DFT results

We ran transition-state theory on optB88-vdW//r2SCAN+rVV10 on the reaction [C2H2N3]* + Mo(CO)6 → [C2H2N3]Mo(CO)5* + CO at a full inhibitor layer of 1,2,4-triazole (bound by triazole + OH* → C2H2N3* + H2O; 3.4 per nm²), less one molecule per cell, on OH-terminated amorphous SiO2 (4.1 OH nm⁻²) (lateral cell area 1.45 nm², under 10 Pa of gas) (remark: not checked against measurements; one patch of a glass that a learned potential made; the slab has a lower form; with estimated vibrations) and found that its Arrhenius activation energy of desorption of the gaseous product (250 °C) is 0.32 eV and its log10 of the rate constant of desorption of the gaseous product in s⁻¹ (250 °C) is 10.4.